Task: estimate the rev-vdW-DF2 result for the zinc tin telluride Zn4SnTe5 (R-3m, No. 166).
Answer: calculated band gap 0.00 eV

Q: What does DFT (PBEsol) give for intermetallic TiPd7 (I4/mmm, No. 139) (+2.4% (100) biaxial strain, out-of-plane dimension fixed)?
A: The minimum optical phonon frequency ω_min at the Γ point (imaginary modes negative) is 92.76 cm⁻¹.

Task: estimate the PET-MAD-S 1.6 (machine-learned potential) result for ScRu2GeP (I4mm, No. 107) (in the LaRu2GeP lattice).
Answer: minimum optical phonon frequency ω_min at the Γ point (imaginary modes negative) 48.50 cm⁻¹

Task: estimate the PET-OMat-S (machine-learned potential) result for MgSbTe2Br (C2/m).
Answer: bulk modulus K 17 GPa

Task: estimate the DFT (r2SCAN) result for intermetallic Pt3Ni2Cu (P4/mmm, No. 123) (remark: doubtful).
Answer: bulk modulus K 225 GPa

Task: estimate the MACE-MPA-0 (machine-learned potential) result for Zr5ScRu2Pt4 (I4mm).
Answer: maximum phonon frequency at Γ (simulation cell) 218.6 cm⁻¹ and mixing enthalpy with respect to P4/mmm Sc3RuPt2 and P4/mmm Zr3RuPt2 -6.003 meV atom⁻¹

Q: What does PBEsol+DMFT give for intermetallic Mg2NbZn3 (P4/mmm, No. 123)?
A: The largest lasting magnetic moment of any d shell in the paramagnetic regime is 0.138 μ_B, the largest instantaneous d-shell magnetic moment is 1.766 μ_B and the effective mass enhancement is 1.069.

Q: What does r2SCAN+D3(BJ) give for Zr2SSe2Te (Pm, No. 6)?
A: The volume per atom is 26.7 Å³/atom.

Task: estimate the DFT (r2SCAN) result for Sr2PdZn (R3m).
Answer: volume per atom 33.4 Å³/atom

Task: estimate the DFT (r2SCAN) result for Be2ZnCdS4 (Pm).
Answer: minimum optical phonon frequency ω_min at the Γ point (imaginary modes negative) 64.71 cm⁻¹, mean high-frequency relative permittivity 5.293 and directionally averaged long-wavelength refractive index 2.300

Task: estimate the hybrid DFT (HSE06) result for intermetallic Sc3Ru2Cu (P4/mmm, No. 123) (in the Ti3Ru2Cu lattice).
Answer: electronic density of states near the Fermi level (within about 0.2 eV) 0.464 states/eV per atom

Q: What does PBEsol+D3 give for the barium magnesium oxide BaMgO2 (P3121, No. 152)?
A: The minimum optical phonon frequency ω_min at the Γ point (imaginary modes negative) is 80.38 cm⁻¹.